First-principles data

Calculations on clean monoclinic HfO2(-111) substrate after H2S adsorption (coverage 0.76 per nm², reacted: split into SH (on Hf) and H (on O), 1 S-H bond opened) with r2SCAN+rVV10 (remark: not checked against measurements; other products may be lower) yield an energy change on reactive adsorption of the gas-phase molecule (negative if exothermic) of -1.61 eV.
With HISS, we obtain for an O vacancy with added S near the interface of amorphous HfO2 on amorphous In2O3 (1.0 Å into the amorphous HfO2 from interface 1) (remark: one site in one model; not checked against measurements) a S binding energy at fixed charge state q = +1 (free-atom reference, positive = bound) of 3.23 eV and a S binding energy at fixed charge state q = 0 (free-atom reference, positive = bound) of 5.72 eV.